DFT results

HSEsol gives a (100)-oriented CrMo<sub>8</sub> surface (space group I4/mmm, no. 139) (thickness t = 9.3 Å) a near-Fermi-level density of states (DOS, window half-width ≈ 0.2 eV) of 0.642 states/eV per atom.